Simulation summary

With HSE06, we obtain for C on N's site next to O on N's site in BN (F-43m) a (+/0) level relative to the valence band maximum of 0.29 eV and a donor ionization energy (+/0) of 5.50 eV. With r2SCAN, we obtain for the (110) surface of Sc6Rh7Al16 (Fm-3m) (ending in Sc2Rh3Al8 over 2 Al and, on the other side, ending in 2 Al over 2 Sc) a mean specific surface energy of 1.67 J m⁻² and a mean tensile surface stress τ (in-plane average) of 2.1 N/m. With r2SCAN, we obtain for the Mn₄Co₃ (112̄0) surface (R3̄, no. 148) (terminated by half a layer of Mn, with MnCo beneath) an outward relaxation of surface Mn atoms relative to the slab center of -0.06 Å. With HSE06, we obtain for Hf on Zr's site next to Sc on Zr's site in monoclinic ZrO2 (P21/c) a metastable (2+/+) level relative to the valence band maximum of 0.23 eV, a metastable (2+/+) level's depth below the conduction band minimum of 4.97 eV, a metastable (+/0) level relative to the valence band maximum of 0.24 eV and a metastable donor ionization energy (+/0) of 4.97 eV. Calculations on the (110) surface of Ag2FeSnS4 (I-42m) (ending in FeSnS2 over Ag2S2, from the bulk band edges) with r2SCAN yield a conduction band minimum below the vacuum level of 5.26 eV. With r2SCAN+rVV10 with HSE06 band edges, we obtain for Ga vacancy in Ga4SbAs3 (P-43m) (remark: further charges may be stable) a zero-phonon line for hole capture in charge state -2 of 0.45 eV, a lattice relaxation energy for hole capture by the -2 charge state of 0.11 eV, a luminescence band maximum for radiative capture of a hole by the defect with charge -2 of 0.35 eV and a full width at half maximum of the emission band at 300 K for hole capture at charge -2 of 0.17 eV. Calculations on the (001) face of copper indium diselenide (CuInSe₂) (P4̄m2, no. 115) (terminated by half a layer of Cu, with Se beneath) with r2SCAN+rVV10 yield a surface formation energy of 0.40 J m⁻². Calculations on the K₂LiAlH₆ (0001) surface (R3̄m, no. 166) (terminated by half a layer of Li, with K beneath, from the bulk band edges) with r2SCAN yield a VBM depth below vacuum of 3.54 eV. Calculations on the (010) surface of NdNiAl4 (Cmcm) (ending in half a plane of Al over Al) with r2SCAN yield a workfunction of 4.03 eV. Calculations on the neutral tantalum vacancy (VTa) in TaW₃ (P4/mmm, no. 123) (Ta-rich) with r2SCAN yield a defect formation energy of 5.08 eV. With HSE06, we obtain for the Cu₂HgGeSeS₃ (111̄) surface (Cm, no. 8) (terminated by half a layer of Hg, with S and Cu beneath, from the bulk band edges) a VBM depth below vacuum of 5.55 eV. With r2SCAN, we obtain for the Cs₂KRh(CN)₆ (101̄) surface (P2₁/c, no. 14) (N-terminated, with CN and CN beneath, from the bulk band edges) a VBM depth below vacuum of 7.97 eV.